Task: estimate the transition-state theory on HSE06-D3(BJ)//r2SCAN+rVV10 (no better than guessing on published processes) result for the initial uptake of Si3H8 with no inhibitor on Si0.5Ge0.5(100)-(2×1) surface with one Cl per dimer atom versus an amorphous SiO2 surface with 4.1 OH per nm² (precursor supplied at 10 Pa) (remark: r2SCAN+rVV10 missed its lab check on sticking probabilities; first steps on ideal surfaces, not a film's selectivity; one patch of a glass that a learned potential made; the limits are for a further step that takes 1 s or no time; the slab has a lower form; this approach missed its lab check on selectivity; uptake on Cl-terminated SiGe may be too low).
Answer: lower bound on log₁₀ of the uptake rate on Cl-passivated SiGe relative to that on SiO2 (T = 400 °C) -4.9, lower bound on log₁₀ of the uptake rate on Cl-passivated SiGe relative to that on SiO2 (T = 500 °C) -4.2, lower bound on log₁₀ of the uptake rate on Cl-passivated SiGe relative to that on SiO2 (T = 600 °C) -3.7, upper bound of the log10 uptake rate on chlorine-terminated SiGe relative to SiO2 at 400 °C -1.5, upper bound of the log10 uptake rate on chlorine-terminated SiGe relative to SiO2 at 500 °C -1.3 and upper bound of the log10 uptake rate on chlorine-terminated SiGe relative to SiO2 at 600 °C -1.1